Calculated properties

beta-Si3N4 in P63/m, C on Si's site, charge -2, C1 symmetry by RPBE at r2SCAN's lattice (remark: the defect has a further local mode, which wasn't calculated) → interatomic distance d_C–N from the defect C, averaged over 3 adjacent N atoms 1.510 Å